Computed values

ordered Ge0.2Si0.8 (I-4m2), C dopant on a Ge site, on 1 of 10 sublattice sites
functional: HISS
theoretical maximum bandgap in the neighbourhood of the Fermi energy: 1.286 eV
theoretical energy separation between the highest filled and lowest empty states: 1.286 eV
experiment: Ge0.2Si0.8 (alloy, amorphous): optical gap = 1.62 eV (film, hydrogenated (a-Si1-xGex:H), glow discharge)